| formula | case | theory | remark | result |
|---|---|---|---|---|
| 4H-silicon carbide | Cl-As pair (Cl_C–As_Si), 4H polytype, charge +1, spin 1/2, on the hexagonal site of C and the hexagonal site of Si, about Cs symmetry, nucleus: As with 3 C at 1.91 Å and 3 Si at 2.51 Å, part of the defect, 4.23 Å from the atom with the most spin | PBEsol on HSE06 geometries | - | arsenic-75 quadrupolar coupling constant C_Q -182 MHz; spin-up minus spin-down electron count in the atom's Voronoi cell 0.001 electrons |
| ZB gallium(III) arsenide | Ga-As pair (Ga_As–As_Ga), charge +1, spin 1/2, about Cs symmetry, nucleus: As with 4 Ga at 2.45 to 2.46 Å, 3.97 Å from the atom with the most spin, mean of 2 alike | DD-PBE0 on HSE06 geometries | probably depends on the cell's size; sensitive to the k-mesh; rough, as it's sensitive to the k-mesh | arsenic-75 quadrupolar coupling constant C_Q -13.5 MHz |